1. CaCuPtSi₂ (space group I-4m2), +1.2% biaxial strain in the (001) plane: DFT-HSE06 lowest Γ-point phonon frequency excluding acoustic modes (imaginary reported as negative) 82.54 cm^-1
2. RbKZnSn (space group P2₁/m), +3.6% biaxial strain in the (001) plane, other dimensions held: DFT-PBEsol lowest Γ-point phonon frequency excluding acoustic modes (imaginary reported as negative) 37.90 cm^-1
3. La₂NiCuC (space group P4/mmm): HISS lowest Γ-point phonon frequency excluding acoustic modes (imaginary reported as negative) 43.37 cm^-1
4. CdZn₂Te₃ (space group Cc): DFT-r2SCAN lowest Γ-point phonon frequency excluding acoustic modes (imaginary reported as negative) 36.97 cm^-1, ⟨ε_∞⟩ 7.786, polarization-averaged long-wavelength refractive index 2.790
5. LuRhH₆ (space group R-3m), on the lattice of LaRhH6: DFT-r2SCAN lowest Γ-point phonon frequency excluding acoustic modes (imaginary reported as negative) -406.9 cm^-1
6. Hg2Zn4S5Se (space group R3m), +2% biaxial strain in the (0001) plane: DFT-PBEsol lowest Γ-point phonon frequency excluding acoustic modes (imaginary reported as negative) 21.97 cm^-1
7. Cd5Hg3S8 (space group P3m1): Stillinger-Weber (force field) lowest Γ-point phonon frequency excluding acoustic modes (imaginary reported as negative) 26.66 cm^-1
8. Ta4Pd (space group I4/mmm): DFT-r2SCAN lowest Γ-point phonon frequency excluding acoustic modes (imaginary reported as negative) 87.42 cm^-1
9. Ti₂WRh (space group P4/mmm): DFT-HSE06 lowest Γ-point phonon frequency excluding acoustic modes (imaginary reported as negative) 134.3 cm^-1
10. tetragonal Ag₂CdI₄ (space group I-42m), +2.4% biaxial strain in the (100) plane, other dimensions held: DFT-HSE06 lowest Γ-point phonon frequency excluding acoustic modes (imaginary reported as negative) 28.60 cm^-1
11. ZrGeO₄ (space group Cmmm), -1.5% biaxial strain in the (001) plane: DFT-PBEsol lowest Γ-point phonon frequency excluding acoustic modes (imaginary reported as negative) 100.8 cm^-1, ⟨ε_∞⟩ 4.937, polarization-averaged long-wavelength refractive index 2.222
12. Heusler Fe₂GaV: DFT-r2SCAN lowest Γ-point phonon frequency excluding acoustic modes (imaginary reported as negative) 233.4 cm^-1